{"formula": "β-Si₃N₄", "case": "vanadium incorporated on the silicon sublattice", "xc": "DD-RSH-CAM", "distance between V and its nearest neighbor N in the +1 charge state [Å]": 1.77, "distance of the V atom from the lattice site, charge +1 [Å]": 0.05, "distance between V and its nearest neighbor N in the 0 charge state [Å]": 1.83, "distance of the V atom from the lattice site, charge 0 [Å]": 0.07, "distance between V and its nearest neighbor N in the -1 charge state [Å]": 1.89, "distance of the V atom from the lattice site, charge -1 [Å]": 0.09}